First-principles data

Re [P63/mmc], free-standing 0.74 nm diameter [2-1-10] nanowire, 8 atoms per repeat, 300 K, current along the wire by PBEsol on rescaled r²SCAN geometries (remark: not checked against measurements; partly reconstructed from the ideal cut) -> conductance in the ballistic limit (Fermi energy shifted by -0.2 eV) 7.33 G₀, conductance in the ballistic limit (Fermi energy shifted by -0.1 eV) 6.62 G₀, conductance in the ballistic limit (Fermi energy shifted by +0.1 eV) 7.14 G₀, conductance in the ballistic limit (Fermi energy shifted by +0.2 eV) 7.57 G₀
trigonal Ni2Al3 [P-3m1], isolated [0001] nanowire with a diameter of 0.42 nm, made, 5 atoms per repeat, as Al3Ni2, 300 K, current along the wire by r2SCAN (remark: not checked against measurements; magnetic here, unlike the bulk, perhaps spuriously; another spin state competes) -> ballistic conductance 2.47 G₀, G_ballistic/A 1.38 ×10¹⁵ S/m², area-normalized ballistic conductance relative to bulk 3.24, fraction of bulk conductivity at the same constant scattering time 2.75, proportion of the ballistic conductance G_bal in the spin channel with the higher transmission 59 %
trigonal Cu2Al3 [P-3m1], isolated [10-10] nanowire with a diameter of 0.48 nm, made, 9 atoms per repeat, as Al5Cu4, 300 K, current along the wire by PBEsol on rescaled r²SCAN geometries (remark: not checked against measurements; partly reconstructed from the ideal cut) -> ballistic conductance 2.00 G₀, G_ballistic/A 0.843 ×10¹⁵ S/m², area-normalized ballistic conductance relative to bulk 1.43, fraction of bulk conductivity at the same constant scattering time 1.10
orthorhombic Ru2Si [Pnma], isolated [100] nanowire with a diameter of 0.61 nm, made, 12 atoms per repeat, as Ru8Si4, 300 K, current along the wire by RPBE on rescaled r²SCAN geometries (remark: not checked against measurements; functionals differ widely on its moments; very sensitive to the Fermi level) -> ballistic conductance 2.57 G₀, G_ballistic/A 0.657 ×10¹⁵ S/m², area-normalized ballistic conductance relative to bulk 1.31, fraction of bulk conductivity at the same constant scattering time 0.772, proportion of the ballistic conductance G_bal in the spin channel with the higher transmission 50 %
hexagonal Al3Ir [P6_3/mmc], isolated [10-10] nanowire with a diameter of 0.79 nm, made, 24 atoms per repeat, as Al18Ir6, 300 K, current along the wire by PBEsol + non-self-consistent spin-orbit coupling on rescaled r²SCAN geometries (remark: not checked against measurements) -> conductance in the ballistic limit (Fermi energy shifted by -0.2 eV) 2.22 G₀, conductance in the ballistic limit (Fermi energy shifted by -0.1 eV) 2.53 G₀, conductance in the ballistic limit (Fermi energy shifted by +0.1 eV) 2.25 G₀, conductance in the ballistic limit (Fermi energy shifted by +0.2 eV) 1.88 G₀
tetragonal Os2Al3 [I4/mmm], isolated [110] nanowire with a diameter of 0.63 nm, made, 10 atoms per repeat, as Al6Os4, 300 K, current along the wire by PBEsol + non-self-consistent spin-orbit coupling on rescaled r²SCAN geometries (remark: not checked against measurements; functionals differ widely on its moments; very sensitive to the Fermi level) -> ballistic conductance 2.37 G₀, G_ballistic/A 0.591 ×10¹⁵ S/m², area-normalized ballistic conductance relative to bulk 1.07, fraction of bulk conductivity at the same constant scattering time 0.826
tetragonal WSi2 [I4/mmm], isolated [100] nanowire with a diameter of 2.04 nm, made, 78 atoms per repeat, as W26Si52, 300 K, current along the wire by RPBE on rescaled r²SCAN geometries (remark: not checked against measurements; functionals differ widely on its moments; its moments gain little, and may vanish with more k-points) -> ballistic conductance 14.6 G₀, G_ballistic/A 0.339 ×10¹⁵ S/m², area-normalized ballistic conductance relative to bulk 2.59, fraction of bulk conductivity at the same constant scattering time 0.989
RhSi [Pnma], free-standing 0.84 nm diameter [001] nanowire, 26 atoms per repeat, as Rh13Si13, 300 K, current along the wire by PBEsol + non-self-consistent spin-orbit coupling on rescaled r²SCAN geometries (remark: not checked against measurements; partly reconstructed from the ideal cut) -> conductance in the ballistic limit (Fermi energy shifted by -0.2 eV) 2.47 G₀, conductance in the ballistic limit (Fermi energy shifted by -0.1 eV) 2.92 G₀, conductance in the ballistic limit (Fermi energy shifted by +0.1 eV) 2.22 G₀, conductance in the ballistic limit (Fermi energy shifted by +0.2 eV) 1.28 G₀
cubic Mo3Si [Pm-3n], isolated [110] nanowire with a diameter of 0.87 nm, made, 28 atoms per repeat, as Mo21Si7, 300 K, current along the wire by r2SCAN (remark: not checked against measurements) -> conductance in the ballistic limit (Fermi energy shifted by -0.2 eV) 2.30 G₀, conductance in the ballistic limit (Fermi energy shifted by -0.1 eV) 3.00 G₀, conductance in the ballistic limit (Fermi energy shifted by +0.1 eV) 3.46 G₀, conductance in the ballistic limit (Fermi energy shifted by +0.2 eV) 2.89 G₀
trigonal Ta2N [P-3m1], isolated [0001] nanowire with a diameter of 0.65 nm, made, 12 atoms per repeat, as Ta8N4, 300 K, current along the wire by r2SCAN (remark: not checked against measurements; magnetic here, unlike the bulk, perhaps spuriously; another spin state competes; very sensitive to the Fermi level) -> ballistic conductance 0.706 G₀, G_ballistic/A 0.167 ×10¹⁵ S/m², area-normalized ballistic conductance relative to bulk 0.181, fraction of bulk conductivity at the same constant scattering time 0.0456, relative contribution of the majority spin channel to the total ballistic conductance 99 %
OsAl [Pm-3m], free-standing 0.57 nm diameter [110] nanowire, 8 atoms per repeat, as Al4Os4, 300 K, current along the wire by RPBE on rescaled r²SCAN geometries (remark: not checked against measurements; partly reconstructed from the ideal cut; gapped, so only thermal carriers conduct and the value is very unsure) -> ballistic conductance 0.659 G₀, G_ballistic/A 0.196 ×10¹⁵ S/m², area-normalized ballistic conductance relative to bulk 0.147, fraction of bulk conductivity at the same constant scattering time 0.0597
TaN [Fm-3m], free-standing 0.59 nm diameter [110] nanowire, 8 atoms per repeat, as Ta4N4, 300 K, current along the wire by RPBE on rescaled r²SCAN geometries (remark: not checked against measurements) -> conductance in the ballistic limit (Fermi energy shifted by -0.2 eV) 3.16 G₀, conductance in the ballistic limit (Fermi energy shifted by -0.1 eV) 2.08 G₀, conductance in the ballistic limit (Fermi energy shifted by +0.1 eV) 2.00 G₀, conductance in the ballistic limit (Fermi energy shifted by +0.2 eV) 2.02 G₀
orthorhombic IrSi [Pnma], isolated [001] nanowire with a diameter of 0.86 nm, made, 26 atoms per repeat, as Ir13Si13, 300 K, current along the wire by PBEsol on rescaled r²SCAN geometries (remark: not checked against measurements) -> ballistic conductance 2.06 G₀, G_ballistic/A 0.274 ×10¹⁵ S/m², area-normalized ballistic conductance relative to bulk 0.830, fraction of bulk conductivity at the same constant scattering time 0.577
cubic Mo3Al [Pm-3n], isolated [100] nanowire with a diameter of 0.56 nm, made, 8 atoms per repeat, as Al2Mo6, 300 K, current along the wire by RPBE on rescaled r²SCAN geometries (remark: not checked against measurements) -> ballistic conductance 4.17 G₀, G_ballistic/A 1.30 ×10¹⁵ S/m², area-normalized ballistic conductance relative to bulk 2.30, fraction of bulk conductivity at the same constant scattering time 3.21
cubic Al2Sc [Fd-3m], isolated [110] nanowire with a diameter of 0.8 nm, made, 15 atoms per repeat, as Al10Sc5, 300 K, current along the wire by PBEsol on rescaled r²SCAN geometries (remark: not checked against measurements) -> conductance in the ballistic limit (Fermi energy shifted by -0.2 eV) 2.22 G₀, conductance in the ballistic limit (Fermi energy shifted by -0.1 eV) 2.10 G₀, conductance in the ballistic limit (Fermi energy shifted by +0.1 eV) 1.85 G₀, conductance in the ballistic limit (Fermi energy shifted by +0.2 eV) 2.85 G₀
cubic AuAl2 [Fm-3m], isolated [110] nanowire with a diameter of 1.16 nm, made, 25 atoms per repeat, as Al16Au9, 300 K, current along the wire by PBEsol on rescaled r²SCAN geometries (remark: not checked against measurements) -> ballistic conductance 8.93 G₀, G_ballistic/A 0.653 ×10¹⁵ S/m², area-normalized ballistic conductance relative to bulk 0.910, fraction of bulk conductivity at the same constant scattering time 0.599
tetragonal W2N [I4_1/amd], isolated [100] nanowire with a diameter of 0.46 nm, made, 6 atoms per repeat, as W4N2, 300 K, current along the wire by PBEsol on rescaled r²SCAN geometries (remark: not checked against measurements; very sensitive to the Fermi level; run without spin, though it may be magnetic) -> conductance in the ballistic limit (Fermi energy shifted by -0.2 eV) 3.00 G₀, conductance in the ballistic limit (Fermi energy shifted by -0.1 eV) 2.75 G₀, conductance in the ballistic limit (Fermi energy shifted by +0.1 eV) 1.99 G₀, conductance in the ballistic limit (Fermi energy shifted by +0.2 eV) 2.09 G₀
cubic HfN [Fm-3m], isolated [100] nanowire with a diameter of 1.02 nm, made, 32 atoms per repeat, as Hf16N16, 300 K, current along the wire by PBEsol on rescaled r²SCAN geometries (remark: not checked against measurements) -> conductance in the ballistic limit (Fermi energy shifted by -0.2 eV) 9.00 G₀, conductance in the ballistic limit (Fermi energy shifted by -0.1 eV) 9.08 G₀, conductance in the ballistic limit (Fermi energy shifted by +0.1 eV) 11.1 G₀, conductance in the ballistic limit (Fermi energy shifted by +0.2 eV) 12.2 G₀
hexagonal Ti [P6_3/mmc], isolated [0001] nanowire with a diameter of 0.79 nm, made, 13 atoms per repeat, 300 K, current along the wire by RPBE on rescaled r²SCAN geometries (remark: not checked against measurements; partly reconstructed from the ideal cut; a lower magnetic state may have been missed) -> ballistic conductance 2.60 G₀, G_ballistic/A 0.406 ×10¹⁵ S/m², area-normalized ballistic conductance relative to bulk 0.589, fraction of bulk conductivity at the same constant scattering time 0.440, relative contribution of the majority spin channel to the total ballistic conductance 59 %
hexagonal MoP [P-6m2], isolated [0001] nanowire with a diameter of 1.18 nm, made, 24 atoms per repeat, as Mo12P12, 300 K, current along the wire by RPBE on rescaled r²SCAN geometries (remark: not checked against measurements; functionals differ widely on its moments) -> conductance in the ballistic limit (Fermi energy shifted by -0.2 eV) 10.7 G₀, conductance in the ballistic limit (Fermi energy shifted by +0.1 eV) 9.17 G₀, conductance in the ballistic limit (Fermi energy shifted by +0.2 eV) 9.83 G₀
cubic PtAl [P2_13], isolated [100] nanowire with a diameter of 2.1 nm, made, 116 atoms per repeat, as Al58Pt58, 300 K, current along the wire by r2SCAN (remark: not checked against measurements; the k-mesh may miscount a channel) -> conductance in the ballistic limit (Fermi energy shifted by -0.2 eV) 8.06 G₀, conductance in the ballistic limit (Fermi energy shifted by -0.1 eV) 7.81 G₀, conductance in the ballistic limit (Fermi energy shifted by +0.1 eV) 5.25 G₀, conductance in the ballistic limit (Fermi energy shifted by +0.2 eV) 5.73 G₀
cubic PtAl2 [Fm-3m], isolated [110] nanowire with a diameter of 0.56 nm, made, 6 atoms per repeat, as Al4Pt2, 300 K, current along the wire by r2SCAN (remark: not checked against measurements; partly reconstructed from the ideal cut; very sensitive to the Fermi level) -> conductance in the ballistic limit (Fermi energy shifted by -0.2 eV) 2.00 G₀, conductance in the ballistic limit (Fermi energy shifted by -0.1 eV) 1.67 G₀, conductance in the ballistic limit (Fermi energy shifted by +0.1 eV) 3.57 G₀, conductance in the ballistic limit (Fermi energy shifted by +0.2 eV) 2.36 G₀
ZrN [Fm-3m], free-standing 1.07 nm diameter [110] nanowire, 24 atoms per repeat, as Zr12N12, 300 K, current along the wire by r2SCAN (remark: not checked against measurements; magnetic here, unlike the bulk, perhaps spuriously) -> ballistic conductance 4.97 G₀, G_ballistic/A 0.432 ×10¹⁵ S/m², area-normalized ballistic conductance relative to bulk 0.383, fraction of bulk conductivity at the same constant scattering time 0.195, relative contribution of the majority spin channel to the total ballistic conductance 47 %
Co [P63/mmc], free-standing 1.34 nm diameter [0001] nanowire, 54 atoms per repeat, 300 K, current along the wire by PBEsol (remark: not checked against measurements; a lower magnetic state may have been missed; the k-mesh may miscount a channel) -> ballistic conductance 17.7 G₀, G_ballistic/A 0.973 ×10¹⁵ S/m², area-normalized ballistic conductance relative to bulk 0.702, fraction of bulk conductivity at the same constant scattering time 0.655, relative contribution of the majority spin channel to the total ballistic conductance 36 %
orthorhombic HfSi2 [Cmcm], isolated [001] nanowire with a diameter of 0.82 nm, made, 12 atoms per repeat, as Hf4Si8, 300 K, current along the wire by PBEsol + non-self-consistent spin-orbit coupling on rescaled r²SCAN geometries (remark: not checked against measurements; functionals differ widely on its moments) -> ballistic conductance 3.48 G₀, G_ballistic/A 0.511 ×10¹⁵ S/m², area-normalized ballistic conductance relative to bulk 1.23, fraction of bulk conductivity at the same constant scattering time 0.556
TaC [Fm-3m], free-standing 0.61 nm diameter [111] nanowire, 20 atoms per repeat, as Ta10C10, 300 K, current along the wire by RPBE on rescaled r²SCAN geometries (remark: not checked against measurements) -> ballistic conductance 1.31 G₀, G_ballistic/A 0.348 ×10¹⁵ S/m², area-normalized ballistic conductance relative to bulk 0.311, fraction of bulk conductivity at the same constant scattering time 0.0641, relative contribution of the majority spin channel to the total ballistic conductance 66 %
TiSi2 [Cmcm], free-standing 0.45 nm diameter [001] nanowire, 4 atoms per repeat, as TiSi3, 300 K, current along the wire by RPBE on rescaled r²SCAN geometries (remark: not checked against measurements; partly reconstructed from the ideal cut) -> ballistic conductance 1.94 G₀, G_ballistic/A 0.926 ×10¹⁵ S/m², area-normalized ballistic conductance relative to bulk 2.53, fraction of bulk conductivity at the same constant scattering time 2.38, relative contribution of the majority spin channel to the total ballistic conductance 100 %